SrCaAuZn (Amm2) was studied in DFT-r2SCAN, where its luminous transmittance T_lum for a 10 nm thin film equals 52 %, its spectral extent of optical hyperbolicity equals 0.00 eV and its mean imaginary dielectric constant ε₂ due to interband transitions at wavelengths of 800 to 2500 nm equals 34.